Simulation summary

compound & space group & case & method & remark & result \\
\hline
hydroxylated m-ZrO2(001) at a bridging OH coverage of 7.5 nm⁻² & - & surface Zr atom (bonded to 6 O, and to N of the adsorbate; 1.0 Å below the adsorbate-free surface's top heavy atom) beside the adsorbed product of the step O-H* + ZrCp(NMe2)3 → O-Zr(C5H5)(NMe2)2* + HNMe2, adsorption density 0.93 nm⁻² & r²SCAN ΔSCF on r²SCAN+rVV10 geometries & its lab check passed, but had no case like this; its calibration, in a metal, may not carry over; the product may have lower forms; less sure for a transition metal in a compound & Zr 3d5/2 core-level binding energy (CLBE, from the surface's pre-adsorption vacuum level, aligned to one measured peak) 186.53 eV \\
OH-terminated α-cristobalite SiO2(101) bearing 4.9 single Si–OH groups per square nanometer & - & surface O atom (bonded to Si, and to Ge of the adsorbate; 0.3 Å below the adsorbate-free surface's top heavy atom) beside the adsorbed product of the step O-GeH3* + O3 → O-GeH2(OOOH)* (earlier: Ge2H6 binds at O-H and loses GeH3 as GeH4; GeH3 = germyl), adsorption density 0.61 nm⁻² & PBEsol ΔSCF on r²SCAN+rVV10 geometries & its lab check passed, but had no case like this; the product may have lower forms & O 1s core-level binding energy (CLBE, from the surface's pre-adsorption vacuum level, aligned to one measured peak) 537.60 eV; O 1s core-level shift with respect to the substrate line -0.34 eV \\
reaction HfHCpCl* → HfH(Cp)* + Cl* on Hf/N-terminated HfN(100) & - & - & rev-vdW-DF2 & this method missed its lab check & intrinsic activation energy of the surface step, from the adsorbed reactant 0.91 eV \\
Br adatom on free-standing monolayer 2H-MoTe2 & - & - & HSE & not checked against measurements & binding energy of the free neutral atom to the sheet (positive if bound) 0.84 eV \\
a-In–Ga–Zn–O with cation ratio In:Ga:Zn = 1:2:1 & - & O atom (bonded to 2 In and 1 Ga; 2.99 Å from the defect) at an O vacancy holding one H (charge +1; as H on metal; the missing O was bonded to 1 In and 2 Ga; nearest metals Ga at 1.6 Å, Ga at 2.8 Å, In at 2.8 Å, In at 2.9 Å and Zn at 3.2 Å) & HSE06 on r²SCAN geometries & such values missed their lab check; a learned potential made the glass & NQCC C_Q for ¹⁷O 3.54 MHz \\
Cu & Fm-3m & cleavage through a sheet of Hf on Cu sites in the (100) plane, 3.92 Hf per nm² or 1 per 4 primitive cells of the plane, neutral cell, cut between atomic planes 1.79 Å apart & r²SCAN & - & cohesive stress at a rigid separation of 2.2 Å 5.16 GPa \\
diamond (carbon) & - & Y substitutional, charge +2, spin 3/2, about C3v symmetry, nucleus: C with 4 C at 1.52 to 1.55 Å, 2.17 Å from the atom with the most spin, mean of 6 alike & r²SCAN on HSE06 geometries & the ground state is unsure; in a test radical the isotropic part was over 25% off the all-electron value & isotropic HFCC for ¹³C 12.4 MHz; axial component b of the carbon-13 hyperfine tensor (A∥ = a + 2b) 1.97 MHz \\
decomposition of CH3N* into CH3* and N* over Ni/Si-terminated NiSi(010) (lattice constants ordered b < a < c) & - & - & rev-vdW-DF2 & - & C-N bond length in the transition state (breaking bond) 2.04 Å; magnitude of the TS imaginary frequency with the slab atoms held fixed 436 cm^-1; net charge on the adsorbate at the saddle point (Bader partitioning) -1.58 e; ZPE correction to the forward barrier -0.10 eV \\
SiO2/Si3N4 & - & Si atom (bonded to 3 N at 1.72 to 1.75 Å and 1 Se at 2.29 Å; bonded to the added Se; 6.0 Å into the amorphous Si3N4 from the other interface) at an N dangling bond (backed by two Si) with Se in place of the N (charge +1; spin moment 1 μB; 5.5 Å into the amorphous Si3N4 from the interface) in a stack & r²SCAN ΔSCF on HSE06 geometries & atoms' shifts narrowly missed their lab check; one small model of the interface; the mean of any spin-split line; the frozen core made Si's shifts 12% too large in test molecules & Si 2p core-level shift relative to the same atom in the defect-free structure 0.40 eV \\
a bilayer of H-MoSTe (S-Mo-Te from the bottom) on H-MoSTe (Te-Mo-S from the bottom) in AbA BaB stacking & - & sites lettered from the bottom, anions in capitals & rev-vdW-DF2 & not checked against measurements & E_VBM − E_vac (top side) -3.936 eV; EC − E_vac,top -3.604 eV \\
the gas-phase protolysis GeH2(OH)2 + H2O → GeH(OH)3 + H2 & - & - & ωB97M-V//ωB97X-D3(BJ) & this method missed its lab check on activation energies & activation enthalpy at 298 K relative to the separated reactants on the singlet surface 147.0 kJ/mol \\
Si-Si bond of the silicon cluster model SiH3-SiH3 undergoing oxidation by H2O2 in aqueous solution & - & with 1 more explicit water and 1 M etchant, oxidation in one step & r²SCAN-D4/SMD//B3LYP-D4 & this method missed its lab check & Gibbs free energy of the reactant complex relative to the separated reactants at 25 °C 27.4 kJ/mol; free-energy barrier relative to infinitely separated reactants, 2 Si-O bonds form, Si-Si breaks, O-O breaks, 25 °C 113.5 kJ/mol; ΔGPC relative to isolated reactants (T = 25 °C) -467.0 kJ/mol \\
wurtzite AlN & P63mc & Ge on Al's site next to Li on Al's site, charge 0, spin 1/2, about Cs symmetry, nucleus: Al with 4 N at 1.87 to 1.91 Å, 1.89 Å from the atom with the most spin, mean of 2 alike & r²SCAN on HSE06 geometries & the isotropic part lacks core polarization & a_iso(²⁷Al) -25.9 MHz; ²⁷Al dipolar hyperfine coupling b (A∥ = a_iso + 2b) 0.72 MHz \\
wurtzite gallium nitride & - & F at the N position paired with Li at the Ga position, charge +1, spin 1/2, about Cs symmetry, nucleus: N with 4 Ga at 1.95 to 1.96 Å, 3.0 Å from the atom with the most spin, mean of 2 alike & DD-PBE0 on HSE06 geometries & - & a_iso(¹⁴N) 3.34 MHz; dipolar hyperfine coupling T of ¹⁴N (A∥ = A_iso + 2T) 2.72 MHz; ¹⁴N quadrupole coupling constant e²qQ/h 0.29 MHz; integrated spin magnetization in the atom's Voronoi volume 0.048 electrons \\
elementary step IrO(CH2CHCH2)* + * → Ir(CH2CHCH2)* + O* on Ir(100) & - & - & harmonic transition-state theory on RPBE//rev-vdW-DF2 & - & decadic logarithm of the forward rate coefficient in s⁻¹ at 200 °C 6.2; decadic logarithm of the forward rate coefficient in s⁻¹ at 300 °C 7.4; decadic logarithm of the forward rate coefficient in s⁻¹ at 400 °C 8.2; log₁₀(k_−1/s⁻¹), reverse step, per site with θ = 1 for each reacting adsorbate, T = 300 °C 7.0 \\
4H-silicon carbide & P6_3mc & B at the Si position paired with Mg at the Si position, 4H polytype, charge -2, spin 1/2, on the quasi-cubic site of Si and the quasi-cubic site of Si, about C1 symmetry, nucleus: B with 4 C at 1.67 to 1.78 Å, part of the defect, 1.67 Å from the atom with the most spin & DD-PBE0 on HSE06 geometries & - & ¹¹B isotropic HFCC -18.7 MHz; A_dip(¹¹B) (A∥ = A_iso + 2A_dip) 1.24 MHz; CQ(¹¹B) -0.52 MHz; integrated spin magnetization in the atom's Voronoi volume -0.003 electrons \\
near-interface Si dangling bond (back bonds to two Si, one O) with H added, Hf0.5Zr0.5O2/SiO2 on Si(001) & - & d = 0.5 Å into Si, interface 4: lower Si(001)/SiO2 & r²SCAN & one site in one model; a lower structure may be missing; the same calculation in HSE06 missed its lab check & binding energy Eb referenced to an isolated H atom, positive for a bound state, with the defect charge unchanged at 0 3.65 eV; binding energy relative to an isolated H atom with the Fermi level at the Si valence band maximum (positive = bound) 3.65 eV; energy gained on binding a free hydrogen atom when the Fermi level lies at silicon mid-gap 3.65 eV; Eb vs. free H atom (EF = EC of Si, positive if bound) 3.65 eV \\
fluorine interstitial defect in a-Ga-Zn-O, Ga/Zn = 1/2 & - & site where it relaxes to a fluoride ion in the -1 charge state, d(F–Zn) = 1.91, 2.11, 2.32 Å, EF = EC, μ_F = ½E(F2) & HSE06 (relaxed in HSE06) & a learned potential made the glass; not checked against measurements; one site in one model & defect formation energy, q = -1 -3.91 eV \\
NH2/H-terminated Si(100)-(2×1) (one of each per dimer, all NH2 on the same side of the dimer row) & - & Si atom (in H2ISi; bonded to 2 H and I, and to N of the surface) of reacted SiH2I2 (split into H2ISi (on N) and I (with no bond to the surface)), adsorption density 0.85 nm⁻² & PBEsol ΔSCF on r²SCAN+rVV10 geometries & not checked against measurements; other products may be lower & chemical shift of the silicon 2p3/2 binding energy relative to Si with 2 H and 2 I neighbours in SiH2I2 vapour -1.78 eV \\
amorphous Ga-Zn oxide (Ga:Zn = 2:1) & - & Ga atom (bonded to 4 O at 1.88 to 1.94 Å), defect-free, quenched sample 3 & r²SCAN & such values missed their lab check; a learned potential made the glass & quadrupole interaction constant C_Q of the ⁷¹Ga nucleus 21.0 MHz; asymmetry parameter of the nuclear quadrupole interaction 0.80 \\
ordered Mg0.5Zn0.5Se & P-4m2 & P interstitial, ordered compound, μi set to the pure elements & HSE & a lower state may be missing; not checked against measurements & E_form (EF at midgap) 2.95 eV; lowest-formation-energy charge state at midgap 1 e; formation energy at the VBM for charge state +1 1.48 eV; formation energy at the VBM for charge state 0 3.02 eV; formation energy at the VBM for charge state -1 4.71 eV \\
methyl-terminated OSG (SiCOH) with Me/Si ≈ 0.33 (Si30C10O55H30 cell) & - & reaction Si-O + HBr → Si-Br + H-O of one molecule with one Si-O bond, unreacted molecule beside one Si–O bond (1.62 Å, chosen for a low saddle-point energy), Si under attack 4-fold coordinated by O, leaving O 2-fold by Si at 122° to the bond & r²SCAN+rVV10 & the glass is a bond-switching model & net Bader charge of the silicon atom under attack 3.25 e; q_Bader(leaving O) -1.62 e; atoms-in-molecules (AIM) net charge of the molecule's bromine -0.19 e; Bader charge on the transferred H atom 0.19 e \\
α-AlF3(01-12) with one added AlF3 unit & - & reaction Al(dmae)2* + F* → AlF(dmae)2(g) (dmae = 2-dimethylaminoethoxide) at the added Al atom (originally bonded to 5 F), 1.92 nm² cell & rev-vdW-DF2//r²SCAN+rVV10 & not checked against measurements & energy change on desorption of the etch product 3.24 eV \\
initially bare Ta(110), after adsorbing 19.6 Cl per nm² & - & reaction 1/2 Cl2(g) → Cl(surface), 0.92 nm² cell & RPBE//r²SCAN+rVV10 & r2SCAN+rVV10 missed its lab check; a rebuilt layer, which a real surface needn't reach & average ΔE of reaction over the coverage range from zero to the present coverage -1.67 eV; interval-averaged reaction energy (coverage from 13.0/nm² to the current coverage) -1.03 eV \\
alpha-alumina & - & Ge at the Al position paired with Zr at the Al position, charge -1, spin 1/2, about C3 symmetry, nucleus: Zr with 6 O at 2.01 to 2.18 Å, part of the defect, 2.68 Å from the atom with the most spin & PBEsol on HSE06 geometries & the isotropic part is numerically unsure by about 3 MHz; the isotropic part lacks core polarization & ⁹¹Zr isotropic hyperfine coupling constant -25.2 MHz \\
a 3-atom Pd cluster on a free monolayer of MoS2, with one top S in 16 missing & - & lowest form found, unreacted with the surface & rev-vdW-DF2 & the same calculation in r2SCAN+rVV10 missed its lab check; each separated part has a vacancy of its own; the flat form isn't level & binding energy per atom relative to isolated adatoms (positive = bound) -1.11 eV; energy required to detach a single atom from the cluster onto the bare surface as an isolated adatom -1.56 eV \\
an O vacancy holding one H in amorphous Ga-Zn oxide (Ga:Zn = 5:1) & - & mean over sites, Fermi level at the conduction band minimum, against ½O2 and ½H2 & HISS & a learned potential made the glass; not checked against measurements; at some sites another trap is over 1 eV lower & defect formation energy, q = -1 4.25 eV \\
adsorbate-free cubic-phase TaN(100) with structural distortion & - & Si atom (bonded to 3 H and N) of intact adsorbed trisilylamine, adsorption density 0.65 nm⁻² & r²SCAN ΔSCF on r²SCAN+rVV10 geometries & its lab check passed, but had no case like this; the thin slab distorts; the surface is metastable, as it has a lower form; the slab is probably too thin, so it may be 0.4 eV off; at best metastable, as a reacted form is lower; a bond of the surface opens & Si 2p3/2 binding energy (referenced to the Fermi level, calibrated to one measured line) 101.68 eV \\
an N vacancy near the interface of SiO2 on the polar faces of Al0.25Ga0.75N & - & 0.7 Å into the Al0.25Ga0.75N from interface 2, the N face, (000-1), of Al0.25Ga0.75N against SiO2, total charge +2, reaction: H in the N vacancy → the vacancy + H on a nearby anion & HSE06 + transition-state theory with a kT/h prefactor & one path at one site in one model; may include a change elsewhere in the stack; the products have a lower arrangement; not checked against measurements & log10 of the backward rate constant in s⁻¹, including ZPE correction, at 125 °C -5.2; log10 of the backward rate constant in s⁻¹, including ZPE correction, at 400 °C 2.4 \\
pristine bixbyite-type Y2O3(111) & - & surface Y atom (bonded to 5 O, and to Br of the adsorbate; 0.9 Å below the adsorbate-free surface's top heavy atom; one of 3 alike) beside reacted HBr (split into Br (on Y) and H (on O)), adsorption density 0.52 nm⁻² & HSE06 ΔSCF on r²SCAN+rVV10 geometries & its lab check passed, but had no case like this; its calibration, in a metal, may not carry over; other products may be lower; less sure for a transition metal in a compound & Y 3d5/2 core-level binding energy (CLBE, from the surface's pre-adsorption vacuum level, aligned to one measured peak) 161.15 eV \\
hafnium oxide (HfO2) & - & O knock-on, monoclinic baddeleyite structure with a < b < c and β = 99°, knocked-on atom with 3 bonded Hf neighbours, 192-atom cell, 0 K, initial velocity along [0.28 -0.91 -1], 45° from aiming at a bonded neighbour, path missing the O atom 2.5 Å ahead by 0.3 Å, single trajectory after a 39.1 eV recoil & PBEsol on r²SCAN geometries & not checked against measurements; the pseudopotentials are a few % off in the closest collision & trajectory maximum of E_pot − E_pot(perfect crystal) 27.90 eV \\
interstitial Ti in amorphous HfSiO4 & - & defect charge +2, EF at mid-gap, mean over cells (lowest-energy site in each) & r²SCAN+rVV10 on r²SCAN geometries & not checked against measurements; a learned potential made the glass & dissolution energy relative to bulk Ti -1.84 eV; solution energy relative to a free Ti atom -6.71 eV \\